{"formula": "EuF8HfLi2", "sg": "I-4", "xc": "r2SCAN meta-GGA", "sizes of spin moments (with spin-orbit coupling, Eu) [μB]": 6.72, "net spin moment (with spin-orbit coupling) [μB per formula unit]": 6.98}
{"formula": "K3Pa3PuTe8", "sg": "R-3m", "xc": "r2SCAN+rVV10", "sizes of spin moments (with spin-orbit coupling, Pa) [μB]": 1.21, "sizes of spin moments (with spin-orbit coupling, Pu) [μB]": 4.97}
{"formula": "Mn3SnC", "sg": "Pm-3m", "xc": "r2SCAN meta-GGA", "sizes of spin moments (with spin-orbit coupling, Mn) [μB]": 3.05}
{"formula": "Ba2IrRh3Sb4", "sg": "P-4m2", "xc": "r2SCAN meta-GGA", "sizes of spin moments (with spin-orbit coupling, Rh) [μB]": 0.00, "sizes of spin moments (with spin-orbit coupling, Ir) [μB]": 0.00}
{"formula": "FeNaTe3Ti", "sg": "P-1", "xc": "r2SCAN meta-GGA", "sizes of spin moments (with spin-orbit coupling, Fe) [μB]": 3.07, "sizes of spin moments (with spin-orbit coupling, Ti) [μB]": 0.57}
{"formula": "HfMnO6Sr2", "sg": "Fm-3m", "xc": "r2SCAN+U", "sizes of spin moments (with spin-orbit coupling, Mn) [μB]": 2.56}
{"formula": "EuSr2Te3", "sg": "P-3m1", "xc": "r2SCAN+rVV10", "sizes of spin moments (with spin-orbit coupling, Eu) [μB]": 6.88, "net spin moment (with spin-orbit coupling) [μB per formula unit]": 6.98}
{"formula": "BaO5PuRb2", "sg": "Immm", "xc": "r2SCAN+U", "sizes of spin moments (with spin-orbit coupling, Pu) [μB]": 1.89}
{"formula": "I4PuSc", "sg": "P2/m", "xc": "r2SCAN+rVV10", "sizes of spin moments (with spin-orbit coupling, Sc) [μB]": 0.69, "sizes of spin moments (with spin-orbit coupling, Pu) [μB]": 5.25}
{"formula": "CoMnSb", "sg": "P4/nmm", "xc": "r2SCAN meta-GGA", "sizes of spin moments (with spin-orbit coupling, Mn) [μB]": 3.80, "sizes of spin moments (with spin-orbit coupling, Co) [μB]": 1.24, "net spin moment (with spin-orbit coupling) [μB per formula unit]": 5.07}
{"formula": "AuSrTe3V", "sg": "P21/m", "xc": "r2SCAN+rVV10", "sizes of spin moments (with spin-orbit coupling, V) [μB]": 2.31, "net spin moment (with spin-orbit coupling) [μB per formula unit]": 2.16}
{"formula": "MnPd8Sn2", "sg": "Immm", "xc": "r2SCAN meta-GGA", "sizes of spin moments (with spin-orbit coupling, Mn) [μB]": 4.22}
{"formula": "NaO12Pu3Rb2", "sg": "R-3m", "xc": "r2SCAN meta-GGA", "sizes of spin moments (with spin-orbit coupling, Pu) [μB]": 0.95, "net spin moment (with spin-orbit coupling) [μB per formula unit]": 0.97}
{"formula": "NiO8Ru2Tl", "sg": "C2/m", "xc": "r2SCAN+U", "sizes of spin moments (with spin-orbit coupling, Ni) [μB]": 1.58, "sizes of spin moments (with spin-orbit coupling, Ru) [μB]": 0.55, "net spin moment (with spin-orbit coupling) [μB per formula unit]": 0.99}
{"formula": "V2WBr12", "sg": "C2/m", "xc": "r2SCAN+U+rVV10", "sizes of spin moments (with spin-orbit coupling, V) [μB]": 1.86, "net spin moment (with spin-orbit coupling) [μB per formula unit]": 4.00}
{"formula": "EuF6Fr3", "sg": "R-3m", "xc": "r2SCAN meta-GGA", "sizes of spin moments (with spin-orbit coupling, Eu) [μB]": 5.85, "net spin moment (with spin-orbit coupling) [μB per formula unit]": 5.97}